Ni$_2$P (space group P31m, trigonal); DFT-PBE; lattice parameter a 5.881 Å; lattice parameter c 3.364 Å
S$_2$W, W-site In in a sheet, 1 of 12 replaced; DFT-PBE; lattice parameter a 3.238 Å; z$_{max}$ − z$_{min}$ of the atomic positions 3.170 Å; average bond length at the dopant site (6 nearest neighbors) 2.610 Å; relative change in area per atom 3.199 %
CoNbPb (space group Imm2, orthorhombic), with +3% equibiaxial strain applied parallel to (110); DFT-PBEsol; lattice parameter a 4.106 Å; lattice parameter b 4.353 Å; lattice parameter c 6.157 Å
MoSi$_6$W$_2$ (space group Immm, orthorhombic); DFT-PBE; lattice parameter a 3.224 Å; lattice parameter b 7.865 Å; lattice parameter c 9.671 Å
NiO (space group R-3m, rhombohedral), Ni-site Cr, 1 of 14 replaced; DFT-PBEsol; lattice parameter a 2.923 Å; lattice parameter c 7.144 Å; average bond length at the dopant site (6 nearest neighbors) 2.007 Å; relative change in mean atomic volume 0.827 %
Sn3SSe5 (space group P31m); r2SCAN+D3(BJ); lattice parameter a 6.577 Å; lattice parameter c 6.189 Å; ρ$_{calc}$ 5.608 g/cc; mean NN distance 2.655 Å; average interlayer spacing 6.189 Å
AlAsGaP (space group P3m1, trigonal), As-site Ge, 1 of 9 replaced; DFT-r2SCAN; lattice parameter a 3.918 Å; lattice parameter c 6.502 Å; average bond length at the dopant site (4 nearest neighbors) 2.425 Å; relative change in mean atomic volume 0.188 %
InGa3Sb3As (space group Amm2); DFT-r2SCAN; lattice parameter a 4.336 Å; lattice parameter b 8.686 Å; lattice parameter c 12.29 Å
tetragonal O$_3$PbTi (space group P4mm, tetragonal); DFT-PBEsol; lattice parameter a 3.860 Å; lattice parameter c 4.264 Å [experimental value: a = 3.905 Å (tetragonal perovskite, 293 K)]
alpha-PbO2-type F$_2$Zn, Zn-site Cu, 25% Cu doping; DFT-r2SCAN; lattice parameter a 4.638 Å; lattice parameter b 5.564 Å; lattice parameter c 5.245 Å; average bond length at the dopant site (6 nearest neighbors) 2.029 Å; relative change in mean atomic volume -0.517 %
GeSi2N4 (space group Imma); DFT-PBEsol; lattice parameter a 5.584 Å; lattice parameter b 5.604 Å; lattice parameter c 7.916 Å
HgMgSe$_2$ (space group P3m1, trigonal); DFT-r2SCAN; lattice parameter a 4.300 Å; lattice parameter c 6.973 Å
4H-ZnS (space group P63mc), Bi substituting for Zn (site 1 of 2), 1 in 16; DFT-PBEsol; lattice parameter a 3.810 Å; lattice parameter c 12.70 Å; average bond length at the dopant site (4 nearest neighbors) 2.711 Å; relative change in mean atomic volume 3.732 %
Hg3S2Se (space group C2), Bi substituting for S, 1 in 8; PBE+D3(BJ); lattice parameter a 7.447 Å; average bond length at the dopant site (2 nearest neighbors) 2.758 Å
HfS$_4$Zr (space group P-3m1, trigonal), Zr-site Sb, 1 of 4 replaced; PBE+D3(BJ); lattice parameter a 3.643 Å; lattice parameter c 11.46 Å; average bond length at the dopant site (6 nearest neighbors) 2.587 Å; relative change in mean atomic volume 1.213 %
N$_4$NbZr$_3$ (space group Cmmm, orthorhombic), N-site S (next to 1 Nb and 5 Zr), 1 of 16 replaced; DFT-PBEsol; lattice parameter a 6.424 Å; lattice parameter b 9.107 Å; lattice parameter c 3.224 Å; average bond length at the dopant site (6 nearest neighbors) 2.454 Å; relative change in mean atomic volume 3.024 %